Simulation summary

InGeBr3 (P-1), neutral V_Ge defect, 30 atoms per supercell, pure elements as reference | PBEsol | formation energy E_f: 0.17 eV
Nb2WMoC4 (niobium tungsten molybdenum carbide) (P3m1), (11-20) surface plane, 5.9 Å thick film | HISS | density of states N(E) averaged over approximately E_F ± 0.2 eV: 0.383 states/eV per atom
CuFeI4 (copper iron iodide) (C2), neutral V_I defect (site 2 of 2), calculated in a cell of 36 atoms | HISS | computed HOMO-LUMO gap: 1.788 eV | net spin magnetization integrated over the cell: 1 μ_B | maximum spin magnetic moment on a single atom: 3.943 μ_B
GaB4P4Sb (I-4), neutral V_Sb defect, 40 atoms per supercell, pure elements as reference | HSE06 (remark: doubtful: it includes the strain energy of another functional's geometry) | formation energy E_f: 4.60 eV
Zn3Mg2S2O3 (P1) | MACE-MPA-0+D3(BJ) (machine-learned potential) | bulk elastic modulus: 88 GPa
vanadium oxydibromide (Immm), nanosheet, 3-layer stack | HISS (remark: doubtful: this k-mesh is coarse for a metal) | ionization potential (IP): 7.70 eV
ScPtPdZn (I-4m2), (100) surface, 8.2 Å film | PBEsol | surface formation energy: 1.73 J/m²
Al4Ga4N7As (Cm) | SCAN (remark: doubtful: it includes the strain energy of another functional's geometry) | heat of formation: -0.85 eV/atom
BaScAuTe3 (Cmcm), (110) surface, 8.3 Å film | HSE06 | computed energy band gap: 1.59 eV
Fe2Pd3Ni, (100) film, about 12 Å thick ({112} on the underlying tetragonal axes), with Co for the outermost Fe | PBEsol | density of states N(E) averaged over approximately E_F ± 0.2 eV: 1.208 states/eV per atom | spin polarisation in the vicinity of the Fermi level: -73.14 % | maximum spin magnetic moment on a single atom: 3.102 μ_B
Ga2InAs2Sb(100) surface (Imm2), 6.3 Å thick film | LDA | ionization potential (IP): 4.91 eV
La2Rh2In (P4/mbm), (100) surface, 3.8 Å film | optB88-vdW (remark: doubtful: it includes the strain energy of another functional's geometry) | surface formation energy: 1.19 J/m²
ZnN6 (zinc nitride) (P1), Al_Zn defect, on 1 of 4 sublattice sites | r2SCAN (remark: doubtful: the cells may differ in a second way, such as a distortion that only some of them made, so their differences needn't come from the stated change) | unit-cell parameter a: 4.992 angstrom | b lattice parameter: 6.235 angstrom | unit-cell parameter c: 7.202 angstrom | average distance from the dopant site to its 4 nearest neighbors: 1.924 angstrom | relative variation of the volume per atom: -4.942 %
CaLa2P (calcium lanthanum phosphide), (11-20)-oriented slab, ~8 Å thick, indexed on the ordered crystal's axes, outermost Ca replaced by Ba | HSE06 | work function Φ: 2.56 eV
bismuth niobate(010) surface (C2/c), 16.8 Å thick film | HSE06 | surface formation energy: 0.76 J/m²
Mg3La3PdIn2 (P-62m) | r²SCAN-L | density of states N(E) averaged over approximately E_F ± 0.2 eV: 0.905 states/eV per atom